DFT results

r²SCAN+rVV10 predicts that TlAsO<sub>2</sub> (space group Cc) has a density of 7.05 g/cm³, an energy above competing phases of -11 meV/atom and a cohesive energy of 3.95 eV/atom. r²SCAN+rVV10 gives the (10-2) surface of Cs3HTe2 (space group P21/c) a surface energy of 0.2 J/m².